First-principles data

1. ZnGePAs in Cc: DFT (r2SCAN) (remark: doubtful) electron band mass 0.22 m0